Computed values

hexagonal Ti5Ge3 (space group P6_3/mcm), Ni incorporated on the Ge sublattice, 1 in every 12 substituted
functional: MACE-MPA-0 (machine-learned potential)
substitution energy E_sub: 1.44 eV

orthorhombic ScZnCrO4 (space group Imma), neutral missing Sc atom, 28-atom supercell
functional: r2SCAN
remark: doubtful
total magnetic moment per cell: 0.080 Bohr magnetons
highest spin magnetic moment among all atomic sites: 1.967 Bohr magnetons

Na2LiCoH6 (space group P-3m1)
functional: r2SCAN
calculated largest energy gap near the Fermi level: 2.351 eV
calculated electronic gap between occupied and empty levels: 2.351 eV

monoclinic CrFe5Ni6 (space group C2/m), (100)-oriented surface, 18.2 Å thick film
functional: PBEsol
remark: doubtful
net magnetization: 1.11 μB/atom